DFT results

We ran r2SCAN on FeMn$_3$Ni$_3$ (space group R3m, no. 160) (+0.8% uniaxial strain along [0001]) and found that its theoretical band gap is 0.00 eV. We ran r2SCAN on LuInSe$_2$ (space group R3m, no. 160) (on the lattice of ScInSe2) and found that its theoretical E$_g$^dir is 1.874 eV. Measurements on unstrained CrPt (CuAuI type, P4/mmm) find an ordered moment of 2.24 μB (for Cr, 300 K, atomically ordered). When CrPt (space group P4/mmm, no. 123) (-1% uniaxial strain along [001]) is calculated with LDA, the density of states within about 0.4 eV of the Fermi energy is 1.047 states/eV per atom and the largest local magnetic moment (spin contribution) is 1.572 μ_B. We ran MACE-MPA-0 (machine-learned potential) on HgPb$_4$Se$_5$ (space group R$\bar{3}$m, no. 166) and found that its volume per atom is 28.9 Å3/atom.